r²SCAN+rVV10 run on Ca2ScZrSb4 [P2/m] finished: C46 = 20.6 GPa
r2SCAN meta-GGA run on SrZn₂AlGe [#44] finished: C11 = 128 GPa, C12 = 31.9 GPa, C13 = 35.3 GPa, C22 = 115 GPa, C23 = 32.2 GPa, C33 = 132 GPa
r²SCAN+U run on CeTa₃O₉ [#12] finished: C44 = 92.4 GPa, C55 = 115 GPa, C66 = 51.2 GPa, C15 = 5.4 GPa, C25 = 9.5 GPa, C35 = -30.6 GPa
r²SCAN+rVV10 run on C₈H₁₆Ba₂O₁₄ [#2] finished: C45 = -1.9 GPa, C46 = 0.6 GPa, C56 = -2.2 GPa
r²SCAN+rVV10 run on C₈H₂₄F₆N₂Tc [#148] finished: C11 = 22.4 GPa, C12 = 13.3 GPa, C13 = 15.7 GPa, C33 = 28.8 GPa, C44 = 6.1 GPa, C14 = 1.3 GPa
r²SCAN+U run on CuNi₂TeO₆ [#1] finished: C11 = 301 GPa, C12 = 139 GPa, C13 = 117 GPa, C22 = 272 GPa, C23 = 111 GPa, C33 = 260 GPa
r²SCAN+rVV10 run on C₁₁H₁₁N₃O₂S [#2] finished: C44 = 3.5 GPa, C55 = 7.5 GPa, C66 = 6.9 GPa, C14 = 1.5 GPa, C15 = -3.0 GPa, C16 = -4.1 GPa
r²SCAN+U run on Ti₄V₂O₉ [#9] finished: C11 = 305 GPa, C12 = 144 GPa, C13 = 150 GPa, C22 = 309 GPa, C23 = 150 GPa, C33 = 278 GPa
r2SCAN meta-GGA run on YbZn₂P₂ [#164] finished: C11 = 157 GPa, C12 = 48.6 GPa, C13 = 41.9 GPa, C33 = 131 GPa, C44 = 45.7 GPa, C14 = 7.3 GPa
r2SCAN meta-GGA run on TaNbWMn [P4mm] finished: C11 = 397 GPa, C12 = 177 GPa, C13 = 157 GPa, C33 = 410 GPa, C44 = 71.5 GPa, C66 = 70.5 GPa
r²SCAN+U run on Cs2MnO4 [Pnma] finished: C44 = 11.7 GPa, C55 = 12.8 GPa, C66 = 12.3 GPa
r²SCAN+rVV10 run on C₈H₈HoNO₉ [#2] finished: C11 = 62.3 GPa, C12 = 28.6 GPa, C13 = 27.5 GPa, C22 = 44.9 GPa, C23 = 25.9 GPa, C33 = 78.3 GPa
r²SCAN+rVV10 run on C₉H₉BrCuN₅ [#2] finished: C11 = 28.9 GPa, C12 = 10.6 GPa, C13 = 14.1 GPa, C22 = 31.5 GPa, C23 = 35.6 GPa, C33 = 66.8 GPa
r2SCAN meta-GGA run on LaCoRu [#74] finished: C44 = 41.1 GPa, C55 = 34.7 GPa, C66 = 24.7 GPa
r2SCAN meta-GGA run on CsTmP₄O₁₂·6H₂O [#15] finished: C44 = 22.8 GPa, C55 = 21.8 GPa, C66 = 11.9 GPa, C15 = 0.8 GPa, C25 = 3.8 GPa, C35 = 0.5 GPa
r2SCAN meta-GGA run on Ti₂VGa [#40] finished: C11 = 211 GPa, C12 = 76.6 GPa, C13 = 75.2 GPa, C22 = 200 GPa, C23 = 87.9 GPa, C33 = 207 GPa
r2SCAN meta-GGA run on CuGa5S8 [P-42m] finished: C11 = 81.9 GPa, C12 = 47.9 GPa, C13 = 35.4 GPa, C33 = 76.7 GPa, C44 = 39.8 GPa, C66 = 55.3 GPa
r²SCAN+rVV10 run on Sr₂ZnAl [#160] finished: C11 = 55.9 GPa, C12 = 8.8 GPa, C13 = 13.7 GPa, C33 = 23.4 GPa, C44 = 7.6 GPa, C14 = 3.4 GPa
r2SCAN meta-GGA run on tin(IV) pyrophosphate [#14] finished: C11 = 55.9 GPa, C12 = 23.2 GPa, C13 = 21.8 GPa, C22 = 126 GPa, C23 = 33.7 GPa, C33 = 105 GPa
r2SCAN meta-GGA run on Ba₄Pt₂Ga₃ [#12] finished: C11 = 45.2 GPa, C12 = 30.8 GPa, C13 = 20.8 GPa, C22 = 65.4 GPa, C23 = 22.6 GPa, C33 = 50.8 GPa
r2SCAN meta-GGA run on CuAlSiSe4 [I-4] finished: C16 = -0.1 GPa
r2SCAN meta-GGA run on Sc₄ZrIr₅ [#123] finished: C11 = 286 GPa, C12 = 103 GPa, C13 = 143 GPa, C33 = 258 GPa, C44 = 81.3 GPa, C66 = 76.5 GPa
r²SCAN+rVV10 run on thallium(I) trithiocarbonate [#15] finished: C46 = 1.7 GPa
r²SCAN+rVV10 run on SnN2F2 [Cm] finished: C11 = 20.3 GPa, C12 = 13.9 GPa, C13 = 5.6 GPa, C22 = 32.7 GPa, C23 = 9.5 GPa, C33 = 10.9 GPa
r²SCAN+rVV10 run on IrIn₄S₂ [#12] finished: C44 = 21.5 GPa, C55 = 37.6 GPa, C66 = 14.7 GPa, C15 = -3.9 GPa, C25 = -14.8 GPa, C35 = 0.6 GPa
r2SCAN meta-GGA run on Li4PbPdO6 [C2] finished: C11 = 205 GPa, C12 = 68.0 GPa, C13 = 45.8 GPa, C22 = 166 GPa, C23 = 38.6 GPa, C33 = 162 GPa
r2SCAN meta-GGA run on LiBa₄W₂N₇ [#13] finished: C44 = 28.2 GPa, C55 = 48.5 GPa, C66 = 42.8 GPa, C15 = 6.5 GPa, C25 = 8.0 GPa, C35 = 6.8 GPa
r2SCAN meta-GGA run on Ta₆V₅Ru [#71] finished: C11 = 276 GPa, C12 = 135 GPa, C13 = 149 GPa, C22 = 282 GPa, C23 = 134 GPa, C33 = 273 GPa
r2SCAN meta-GGA run on SrAgP₂O₇ [#14] finished: C44 = 21.1 GPa, C55 = 41.1 GPa, C66 = 32.3 GPa, C15 = -8.0 GPa, C25 = -9.8 GPa, C35 = -9.2 GPa
r2SCAN meta-GGA run on Ba₂BiV₃O₁₁ [#14] finished: C46 = -4.6 GPa
r2SCAN meta-GGA run on La2Pd6P3 [P-62m] finished: C11 = 196 GPa, C12 = 96.3 GPa, C13 = 100 GPa, C33 = 179 GPa, C44 = 51.6 GPa
r²SCAN+U run on CoPt₃O₆ [#65] finished: C44 = 36.9 GPa, C55 = 72.4 GPa, C66 = 128 GPa